## an O vacancy near the interface of amorphous SiO2 on amorphous InGaZnO4 (model 2), 0.5 Å into the amorphous InGaZnO4 from interface 1
DFT-HSE06 results
remark: one site in one model; a metastable level; the glass itself may hold the carrier; includes a wider rearrangement of the stack; the carrier is trapped on other atoms nearby; this method missed its lab check
ε(-1/-2) − E_VBM, a-InGaZnO4: 2.58 eV

## O interstitial near the amorphous HfO2/amorphous InGaZnO4 interface, 6.1 Å into the amorphous InGaZnO4 from interface 1, bonded to 1 In + 1 O + 1 Zn at charge 0, bonded to 3 Ga + 1 In at charge -2
DFT-HSE06 results
remark: one site in one model; a metastable level; this method missed its lab check
ε(-1/-2) − E_VBM, a-InGaZnO4: 1.06 eV
conduction band minimum of amorphous InGaZnO4 minus the (-1/-2) charge transition level: 1.57 eV
ε(-1/-2) − E_VBM, a-HfO2: 0.82 eV
conduction band minimum of amorphous HfO2 minus the (-1/-2) charge transition level: 4.73 eV

## O interstitial near the amorphous Al2O3/amorphous InGaZnO4 interface, a-InGaZnO4, 0.5 Å from interface 2, bonding 1 O + 1 Zn (charge +2) / 1 Al + 2 In + 1 Zn (charge -2)
DFT-HSE06 results
remark: one site in one model; a metastable level; the glass itself may hold the carrier; not converged with the cell's size; its depth differs with its charge; this method missed its lab check
ε(0/-1) − E_VBM, a-InGaZnO4: 1.94 eV
conduction band minimum of amorphous InGaZnO4 minus the (0/-1) charge transition level: 0.69 eV
ε(0/-1) − E_VBM, a-Al2O3: 1.81 eV
conduction band minimum of amorphous Al2O3 minus the (0/-1) charge transition level: 3.63 eV